First-principles data

crystal & symmetry & functional & E_form [eV per atom] \\
\hline
Ruddlesden-Popper Ba2SnO4 & I4/mmm, no. 139 & DFT-r2SCAN & -2.61 \\